{"compound": "amorphous indium-gallium oxide (2:1 In:Ga)", "system": "In atom (with a share of the trapped electrons; neighbours O at 2.14, 2.20, 2.20 and 2.25 Å; nearest metal In at 3.13 Å; 1.84 Å from the defect) at an O vacancy (charge 0; the missing O was bonded to 4 In; nearest metals In at 1.8 Å, In at 1.9 Å, In at 2.4 Å, In at 2.5 Å and Ga at 3.5 Å)", "method": "r2SCAN", "remark": "such values missed their lab check, which had only other elements; a learned potential made the glass", "C_Q (e²qQ/h) of ¹¹⁵In [MHz]": 162, "quadrupolar asymmetry": 0.73}
{"compound": "a-InGaZnO (In:Ga:Zn = 4:1:1)", "system": "In atom (bonded to 5 O at 2.03 to 2.54 Å), no defects, quench #5", "method": "r2SCAN", "remark": "such values missed their lab check, which had only other elements; a learned potential made the glass", "C_Q (e²qQ/h) of ¹¹⁵In [MHz]": -313, "quadrupolar asymmetry": 0.60}